non-crystalline InGaZnO4 formed by cooling at 3 kelvin per picosecond, In atom (with a share of the trapped electrons; neighbours O at 2.22, 2.28, 2.29 and 2.44 Å; nearest metal Zn at 2.57 Å; 2.66 Å from the defect) at interstitial H (charge -1; as a hydroxyl; nearest metals Ga at 2.4 Å, In at 2.4 Å, Zn at 2.4 Å, In at 2.7 Å and Ga at 3.4 Å) by HSE06 ΔSCF on r2SCAN geometries (remark: not checked against measurements; a learned potential made the glass; metals trap two of the electrons, and in HSE06 such forms are almost never as stable as charge +1; includes a lasting rearrangement of the glass; without the cell's charged background, about 0.2 eV higher per unit of positive charge) => ΔBE(In 3d) relative to the In mean in the defect-free film -0.20 eV